First-principles data

Task: estimate the AM05 result for Ca substituting for Nb in LiNbO2 in P63/mmc (1 in 8) (remark: doubtful: the moment doesn't fit the electron count, so bands are partly filled on this k-mesh).
Answer: net spin moment of the cell 0.814 μB and largest spin moment on one atom 0.190 μB

Task: estimate the LDA result for a neutral In vacancy (site 2 of 6) in In6Al2P5As3 in P1 (32-atom cell) (remark: doubtful).
Answer: net spin moment of the cell 1.05 μB

Task: estimate the GGA-PBEsol result for the point defect Zr_V in monoclinic sodium hexafluorovanadate(III) in P2_1/c (1 in every 4 substituted).
Answer: net spin moment of the cell 7 μB and largest spin moment on one atom 1.869 μB

Q: What does r²SCAN+rVV10 give for P substituting for O (site 3 of 4) in Ba4Zr3O10 in I4/mmm (1 in 20) (remark: doubtful)?
A: The net spin moment of the cell is 0.333 μB and the largest spin moment on one atom is 0.198 μB.

Q: What does TPSS give for the point defect Ga_Sn (site 2 of 2) in rhombohedral MgGeSn2O6 in R3 (1 in every 8 substituted)?
A: The net spin moment of the cell is 1 μB and the largest spin moment on one atom is 0.294 μB.

Task: estimate the r²SCAN result for the point defect S_Cl (site 1 of 2) in rhombohedral sodium lead manganese chloride Na2PbMnCl6 in R3 (1 in every 24 substituted).
Answer: net spin moment of the cell 19 μB and largest spin moment on one atom 4.561 μB

Task: estimate the r²SCAN result for the point defect N_O (site 3 of 6) in rhombohedral magnesium indium aluminum oxide Mg3InAlO6 in R3m (1 in every 18 substituted).
Answer: net spin moment of the cell 1 μB and largest spin moment on one atom 0.551 μB

Task: estimate the r²SCAN result for a neutral Sr vacancy in SrCaMnO4 in I4mm (28-atom cell).
Answer: net spin moment of the cell 0.025 μB and largest spin moment on one atom 2.477 μB

Q: What does WC give for the point defect Re_Al (4-fold site) in θ-aluminum(III) oxide (1 in every 12 substituted)?
A: The net spin moment of the cell is 2 μB and the largest spin moment on one atom is 1.483 μB.

Q: What does r²SCAN give for Cd substituting for Sc (site 3 of 3) in Sc3In2GaN6 in Pm (1 in 12) (remark: doubtful: the moment doesn't fit the electron count, so bands are partly filled on this k-mesh)?
A: The net spin moment of the cell is 0.877 μB and the largest spin moment on one atom is 0.143 μB.

Q: What does r²SCAN give for Se substituting for Cl (site 2 of 2) in Ag4Cl3Br in I-42m (1 in 12) (remark: doubtful)?
A: The net spin moment of the cell is 0.333 μB and the largest spin moment on one atom is 0.099 μB.

Task: estimate the GGA-PBEsol result for the point defect Ga_Pd in orthorhombic barium palladium chloride BaPdCl4 in Pbcn (1 in every 4 substituted).
Answer: net spin moment of the cell 1 μB and largest spin moment on one atom 0.466 μB

Task: estimate the r²SCAN result for the point defect Sb_Si in monoclinic europium platinum silicide EuPt2Si2 in C2/m (1 in every 12 substituted) (remark: doubtful: the result may have an error that comes from the set-up or the analysis).
Answer: net spin moment of the cell 0.116 μB

Q: What does GGA-PBEsol give for the point defect Zr_Ti in tetragonal TiWNiCu intermetallic in P4mm (12.5% Zr doping)?
A: The net spin moment of the cell is 0.000 μB and the largest spin moment on one atom is 0.000 μB.

Task: estimate the BLYP result for the point defect P_Se in chalcopyrite silver aluminium diselenide in I-42d (1 in every 16 substituted).
Answer: net spin moment of the cell 0.998 μB and largest spin moment on one atom 0.209 μB

Q: What does r²SCAN+D3(BJ)-ATM give for the point defect Cd_Si in beta-distrontium silicate (1 in every 4 substituted)?
A: The net spin moment of the cell is 2 μB and the largest spin moment on one atom is 0.613 μB.

Q: What does GGA-PBEsol give for the point defect P_Te (next to 6 Ca) in trigonal strontium calcium telluride SrCa2Te3 in P-3m1 (8.33% P doping) (remark: doubtful: the moment doesn't fit the electron count, so bands are partly filled on this k-mesh)?
A: The net spin moment of the cell is 0.667 μB and the largest spin moment on one atom is 0.210 μB.

Task: estimate the OFR2 result for the point defect Au_Mg (site 2 of 2) in clinopyroxene magnesium metagermanate in C2/c (25% Au doping).
Answer: net spin moment of the cell 0.999 μB and largest spin moment on one atom 0.507 μB

Q: What does GGA-PBEsol give for In substituting for Sn in hexagonal Mn3Sn in P63/mmc (1 in 6) (remark: doubtful)?
A: The net spin moment of the cell is 29.44 μB.

Task: estimate the r²SCAN+D4 result for the neutral point defect Vac_As (8-fold site) in orthorhombic barium strontium zinc arsenide BaSrZnAs2 in Cmc2_1 (30-atom supercell).
Answer: net spin moment of the cell 1 μB and largest spin moment on one atom 0.113 μB

Q: What does BEEF-vdW give for S substituting for Br (site 2 of 2) in ScTl2InBr6 in R3 (1 in 18)?
A: The net spin moment of the cell is 1 μB and the largest spin moment on one atom is 0.301 μB.

Task: estimate the TM result for the point defect Fe_V in monoclinic vanadium(IV) oxyfluoride in Cc (1 in every 8 substituted).
Answer: net spin moment of the cell 11 μB and largest spin moment on one atom 4.015 μB

Q: What does WC give for the point defect Bi_Pb (site 7 of 9) in trigonal PGO in P3 (1 in every 15 substituted) (remark: doubtful)?
A: The net spin moment of the cell is 0.498 μB and the largest spin moment on one atom is 0.011 μB.

Task: estimate the mBJ result for the point defect Ga_Zn (4-fold site) in orthorhombic dizinc titanate in Imma (1 in every 8 substituted) (remark: doubtful).
Answer: net spin moment of the cell 1 μB